| formula | space group | theory | density [g/cm³] | energy above competing phases [meV/atom] | cohesive energy [eV/atom] | expt. |
|---|---|---|---|---|---|---|
| V2O5 (divanadium pentoxide) | #62 | r2SCAN+rVV10 | 3.49 | 20 | 5.93 | V2O5 (Pmmn): cohesive energy = 5.68 eV per atom (atomization enthalpy at 298 K, from measured heats, thermochemical cycle); V2O5 (orthorhombic, Pmmn): density = 3.371 g/cm³ (293 K, calculated from X-ray cell) |
| Rb2LiYP2 | P-4m2 | r2SCAN meta-GGA | 3.17 | -3 | 3.27 | - |